Computed values

Q: What does PET-OMat-S (machine-learned potential) give for CdMnBi2 (space group P4/nmm) (remark: not the ground state)?
A: The atomic volume is 25.5 Å^3/atom.

Task: estimate the PET-MAD-S 1.6 (machine-learned potential) result for TiAl (space group P2/m).
Answer: atomic volume 16.2 Å^3/atom